Ca2Pt3Ga4Sn (#115); r2SCAN meta-GGA; Pt 5d orbital occupancy per atom 9.1; occupied Pt 5d band center relative to the Fermi level -3.58 eV; Ga 4s orbital occupancy per atom 1.3; occupied Ga 4s band center relative to the Fermi level -6.78 eV; Ga 4p orbital occupancy per atom 2.4; occupied Ga 4p band center relative to the Fermi level -3.48 eV
RaYb2F8 (#12); r2SCAN meta-GGA; energy distance to the opposite-spin VBM 0.94 eV
Pt6CuAl5 (Immm); r2SCAN meta-GGA; ε2 at 0.5 eV excluding the intraband (Drude) term 107; ε2 at 0.75 eV excluding the intraband (Drude) term 52; ε2 at 1 eV excluding the intraband (Drude) term 27; ε2 at 1.25 eV excluding the intraband (Drude) term 15; ε2 at 1.5 eV excluding the intraband (Drude) term 11; ε2 at 2 eV excluding the intraband (Drude) term 8.6
Zr2Ni2Bi (#127); r2SCAN meta-GGA; optical dielectric constant (real part, 633 nm) 4.1; imaginary part of the dielectric constant at a wavelength of 633 nm 25
ZnNiVO(PO4)2 (#62); r2SCAN+U; magnitude of the Ni quadrupole coupling constant 13.6 MHz; highest-frequency Ni NQR line 7.21 MHz; zz component of the V electric-field-gradient tensor in its principal axis system 3.80 ×10²¹ V/m²; quadrupole asymmetry parameter for vanadium 0.06; magnitude of the V quadrupole coupling constant 4.78 MHz; highest-frequency V NQR line 1.02 MHz
PbSn2Po3 (Immm); r2SCAN+rVV10; mean Bader charge on lead atoms 0.58 e; mean Bader charge on tin atoms 0.53 e; mean Bader charge on polonium atoms -0.55 e
Sc2MgNb (#123); r2SCAN meta-GGA; CIELAB lightness L* 80; CIELAB red-green coordinate a* 4; CIELAB b* 2; CIELAB chroma 5
Rb4IrO6 (#167); r2SCAN meta-GGA; Ir magnetic moment 0.31 Bohr magnetons